Computed values

compound, case, method, remark, result
amorphous ternary oxide containing indium and gallium in a mole ratio of 1 to 2, "O atom (bonded to 1 In and 2 Ga; 2.68 Å from the defect) at interstitial H (charge -1; as H on metal; nearest metals Ga at 1.6 Å, Ga at 2.2 Å, Ga at 2.6 Å, In at 2.8 Å and Ga at 3.1 Å)", HSE06 on r2SCAN geometries, such values missed their lab check; a learned potential made the glass; usually not the lowest form at this charge, quadrupole coupling C_Q of ¹⁷O 5.32 MHz
a-InGaZnO (In:Ga:Zn = 2:3:1), "O atom (bonded to 1 In, 1 Ga and 2 Zn; 2.80 Å from the defect) at an O vacancy (charge +2; the missing O was bonded to 2 In, 1 Ga and 1 Zn; nearest metals In at 2.1 Å, Ga at 2.2 Å, In at 2.3 Å, Zn at 2.6 Å and In at 3.2 Å)", LAK on r2SCAN geometries, "such values missed their lab check; a learned potential made the glass; the sign means little, as η is near 1", quadrupole coupling C_Q of ¹⁷O -2.92 MHz
amorphous Ga-Zn oxide (Ga:Zn = 1:1), "O atom (bonded to 4 Zn; 3.13 Å from the defect) at an O vacancy (charge +2; the missing O was bonded to 2 Ga and 2 Zn; nearest metals Ga at 1.9 Å, Zn at 2.2 Å, Zn at 2.3 Å, Ga at 3.3 Å and Zn at 3.6 Å)", HSE06 on r2SCAN geometries, such values missed their lab check; a learned potential made the glass; includes a lasting rearrangement of the glass, quadrupole coupling C_Q of ¹⁷O -1.51 MHz
a-Ga2O3, "O atom (bonded to 3 Ga; 3.83 Å from the defect) at an O vacancy (charge 0; the missing O was bonded to 3 Ga; nearest metals Ga at 1.4 Å, Ga at 1.7 Å, Ga at 2.5 Å, Ga at 3.3 Å and Ga at 3.4 Å)", r²SCAN, such values missed their lab check; a learned potential made the glass, quadrupole coupling C_Q of ¹⁷O 4.65 MHz; field-gradient asymmetry η 0.44
amorphous In-Ga oxide (In:Ga = 2:1), "O atom (bonded to 3 In and 1 Ga; to 3 In without the defect; 3.28 Å from the defect) at an O vacancy holding two H (charge +2; as one H on metal and a hydroxyl; the missing O was bonded to 1 In and 2 Ga; nearest metals Ga at 1.8 Å, Ga at 2.0 Å, In at 2.6 Å, In at 3.3 Å and In at 3.3 Å)", r²SCAN, such values missed their lab check; a learned potential made the glass; includes a lasting rearrangement of the glass, quadrupole coupling C_Q of ¹⁷O 3.11 MHz; field-gradient asymmetry η 0.80
a-InGaZnO (In:Ga:Zn = 1:4:1), "O atom (bonded to 1 In, 1 Ga and 2 Zn; 3.74 Å from the defect) at interstitial H (charge +1; as a hydroxyl; nearest metals Ga at 2.3 Å, Ga at 2.6 Å, In at 2.7 Å, Zn at 3.0 Å and Ga at 3.2 Å)", HSE06 on r2SCAN geometries, such values missed their lab check; a learned potential made the glass, quadrupole coupling C_Q of ¹⁷O -2.22 MHz
amorphous In-Ga-Zn oxide (In:Ga:Zn = 2:1:3), "O atom (bonded to 2 In and 1 Ga; to 1 In, 1 Ga and 1 Zn without the defect; 1.61 Å from the defect) at interstitial H (charge -1; as a hydroxyl; nearest metals Zn at 2.5 Å, Ga at 2.7 Å, Zn at 2.7 Å, In at 2.9 Å and In at 2.9 Å)", r²SCAN, "such values missed their lab check; a learned potential made the glass; it may ionize in a larger cell; metals trap two of the electrons, and in HSE06 such forms are almost never as stable as charge +1; includes a lasting rearrangement of the glass", quadrupole coupling C_Q of ¹⁷O -3.56 MHz; field-gradient asymmetry η 0.41
amorphous ternary oxide containing gallium and zinc in a mole ratio of 1 to 5, "O atom (bonded to 1 Ga and 2 Zn at 1.82 to 1.95 Å), defect-free, quenched sample 5", LAK on r2SCAN geometries, such values missed their lab check; a learned potential made the glass, quadrupole coupling C_Q of ¹⁷O 3.88 MHz
amorphous Ga-Zn oxide (Ga:Zn = 2:1), "O atom (bonded to 2 Ga and 1 Zn at 1.81 to 2.06 Å), defect-free, quenched sample 8", r2SCAN with semicore states, such values missed their lab check; a learned potential made the glass, quadrupole coupling C_Q of ¹⁷O 4.94 MHz
amorphous ternary oxide containing indium and gallium in a mole ratio of 1 to 5, "O atom (bonded to 3 Ga; to 1 In and 3 Ga without the defect; 2.79 Å from the defect) at an O vacancy holding two H (charge +2; as one H on metal and a hydroxyl; the missing O was bonded to 3 Ga; nearest metals Ga at 1.8 Å, Ga at 2.1 Å, Ga at 2.1 Å, Ga at 3.1 Å and Ga at 3.6 Å)", r²SCAN, such values missed their lab check; a learned potential made the glass, quadrupole coupling C_Q of ¹⁷O 5.54 MHz; field-gradient asymmetry η 0.14
amorphous In-Ga-Zn oxide (In:Ga:Zn = 3:2:1), "O atom (bonded to 3 In and 1 Zn at 1.98 to 2.30 Å), defect-free, quenched sample 8", LAK on r2SCAN geometries, such values missed their lab check; a learned potential made the glass, quadrupole coupling C_Q of ¹⁷O -0.97 MHz
amorphous ternary oxide containing gallium and zinc in a mole ratio of 5 to 1, "O atom (bonded to 2 Ga and 1 Zn; 2.51 Å from the defect) at interstitial H (charge -1; as H on metal; nearest metals Zn at 1.7 Å, Ga at 1.7 Å, Zn at 2.5 Å, Ga at 2.9 Å and Ga at 3.1 Å)", HSE06 on r2SCAN geometries, such values missed their lab check; a learned potential made the glass; usually not the lowest form at this charge, quadrupole coupling C_Q of ¹⁷O 4.86 MHz